Computed values

Calculations on HfZrTi2Pd2 in I4/mmm (I4/mmm order with 80% unlike pairs) with BEEF-vdW (remark: doubtful: it includes the strain energy of another functional's geometry) yield a configurational energy relative to the ordered I4/mmm structure containing 100% unlike pairs of 0.171 meV per atom.